Simulation summary

* tetragonal Co2 Cu2 Ni1 Pt1 in P4/mmm: DFT (PBEsol) magnetic moment per atom 0.66 Bohr magnetons per atom
* spinel MgV₂O₄, +1.6% [001] uniaxial strain: HSE06 hybrid DFT (remark: not the ground state) magnetic moment per atom 0.57 Bohr magnetons per atom
* tetragonal Ga1 Li1 Mn2 O4 in I-42m: DFT (PBEsol) (remark: not the ground state) magnetic moment per atom 1.25 Bohr magnetons per atom
* rhombohedral F6 Na1 Os1 in R-3: r2SCAN meta-GGA magnetic moment per atom 0.38 Bohr magnetons per atom
* rhombohedral Co1 Fe3 Mn1 Sc1 in R3m: r2SCAN+rVV10 magnetic moment per atom 1.99 Bohr magnetons per atom
* triclinic Hg2 Mn1 S2 Se2 Zn1 in P1, +3% (001) biaxial strain, out-of-plane dimension fixed: r2SCAN meta-GGA magnetic moment per atom 0.00 Bohr magnetons per atom
* orthorhombic Co5 Ge4 Ni1 Pd2 in Fmm2: MGGAC magnetic moment per atom 0.42 Bohr magnetons per atom
* CoPdNi2N in P4/mmm: HSE06 hybrid DFT (remark: not the ground state) magnetic moment per atom 0.19 Bohr magnetons per atom